Calculated properties

DFT-LDA gives BaHfAs₂O₈ (#12) an electron effective mass of 0.48 m0. TASK predicts that Ga₃B₃As₄P₂ (#156) has an electron effective mass of 0.24 m0. DFT (PBEsol) predicts that Rb₃TcO₄ (#121) (uniaxial [100] strain of +2%) has an electron effective mass of 1.48 m0. DFT (r2SCAN) predicts that Zr₃TiO₈ (#215) (remark: doubtful) has an electron effective mass of 2.03 m0. DFT (r2SCAN) gives Mg₂BeCd₃Te₆ (#156) (-0.5% biaxial strain parallel to (0001)) an electron effective mass of 0.15 m0. DFT (r2SCAN) predicts that Ba2Sr2SiGeS8 (Pm) has an electron effective mass of 0.84 m0. hybrid DFT (HSE06) predicts that SrAuTeF (#129) has an electron effective mass of 0.23 m0. HSE12 gives KSrSb (#194) (remark: doubtful) an electron effective mass of 0.18 m0. vdW-DF gives YGaI₂Cl₂ (#2) (-2% biaxial strain parallel to (001)) (remark: doubtful) an electron effective mass of 1.42 m0. r²SCAN+rVV10 gives Pb₂Sn₆Se₇S (#8) ((010)-plane biaxial strain: +2%, cell clamped out of plane) an electron effective mass of 0.21 m0. MGGAC gives Cu2MoO4 (Fd-3m) (remark: doubtful) an electron effective mass of 1.63 m0. DFT (r2SCAN) predicts that Cd₂Hg₃ZnS₆ (#156) has an electron effective mass of 0.09 m0. SCAN predicts that HgInTeI (#156) (+1.6% biaxial strain parallel to (0001)) has an electron effective mass of 0.13 m0. hybrid DFT (HSE06) predicts that Ca₃MgC₄N₈ (#166) has an electron effective mass of 0.59 m0. MS2 predicts that Na₂ZnSiSe₄ (#82) (4 GPa) has an electron effective mass of 0.23 m0. AM05 predicts that Ba₂CN₂H₂ (#164) has an electron effective mass of 0.71 m0. r²SCAN+rVV10 predicts that lead(II) oxalate (#15) (-0.8% biaxial strain parallel to (010)) has an electron effective mass of 2.45 m0. LMBJ predicts that Sr3WO6 (C2/m) (remark: doubtful) has an electron effective mass of 1.59 m0. r²SCAN+D3(BJ) predicts that C₆H₇FO₃ (#1) (2 GPa) has an electron effective mass of 2.09 m0. DFT (PBEsol) predicts that AlB₃N₄ (#38) has an electron effective mass of 0.62 m0. TM predicts that NaSnF2Br (P21/m) (on the lattice of NaSnF2Cl) has an electron effective mass of 0.69 m0. HSEsol+SOC predicts that C₄H₁₀NO₅Re (#29) (0.5 GPa) (remark: doubtful) has an electron effective mass of 9.30 m0. rVV10 predicts that C₈H₆CrS₄ (#2) (remark: doubtful) has an electron effective mass of 2.51 m0. DFT (r2SCAN) predicts that Sr₃MoO₆ (#14) (+2% biaxial strain parallel to (100)) has an electron effective mass of 1.07 m0. rev-vdW-DF2 gives ScGa₂BN₄ (#160) (with the lattice vectors of ScAl₂BN₄) (remark: doubtful) an electron effective mass of 0.29 m0. TASK gives dibarium trisilicate (#4) (-1.5% biaxial strain parallel to (001)) an electron effective mass of 0.50 m0. WC gives barium zinc oxide (#152) (uniaxial [0001] strain of -1%) an electron effective mass of 0.35 m0. DFT (r2SCAN) gives NiAs-type BaO (P63/mmc) (at 4 GPa) an electron effective mass of 0.53 m0. As measured, BaO (phase not stated) at ambient pressure has an electron mass of 0.86 m_e (500 to 700 K, polaron, Hall mobility). vdW-DF-C09 gives PdPbS₂Te (#12) (remark: doubtful: the gap is so narrow that the bands may be inverted) an electron effective mass of 0.64 m0. TPSS predicts that Si₄H₁₁NO₂Te (#31) has an electron effective mass of 1.30 m0. optB88-vdW gives N-Nb2O5 (C2/m) an electron effective mass of 0.67 m0. When Nb2O5 (α) is measured, the electron mass is 4 m_e (oxygen-deficient, n-type, Seebeck effect). hybrid DFT (HSE06) gives In₄AlP₂Sb₃ (#5) (+5.4% [001]/[010] shear strain) an electron effective mass of 0.06 m0.